{"compound": "TlSbI4", "space_group": "Cmmm, no. 65", "method": "revPBE+D3(BJ)", "orientationally averaged effective hole mass (harmonic average) [m_e]": 0.364}
{"compound": "AlBP2", "space_group": "Pm", "system": "+1% uniaxial strain along [001]", "method": "mBJ", "orientationally averaged effective hole mass (harmonic average) [m_e]": 0.420}